Simulation summary

(100)-oriented half-Heusler PdSbY surface [F-43m, No. 216], terminated by Pd over YSb, from the bulk band edges by r2SCAN => electron affinity (EA) 3.40 eV